Computed values

cubic CdNi₄Hf (F4̄3m) by HSE -> density of states N(E) averaged over approximately E_F ± 0.2 eV 0.509 states/eV per atom, polycrystalline shear modulus in the Voigt-Reuss-Hill approximation 73.12 GPa, E_Hill 192.8 GPa, stiffness matrix element C11 256.5 GPa, stiffness matrix element C12 137.2 GPa, stiffness matrix element C44 83.78 GPa
trigonal Cu₃ScP₂ (P3̄m1), using the YCu₃P₂ cell parameters by r²SCAN -> density of states N(E) averaged over approximately E_F ± 0.2 eV 0.083 states/eV per atom, polycrystalline shear modulus in the Voigt-Reuss-Hill approximation 19.24 GPa, E_Hill 53.86 GPa, stiffness matrix element C11 179.8 GPa, stiffness matrix element C12 89.26 GPa, stiffness matrix element C13 56.20 GPa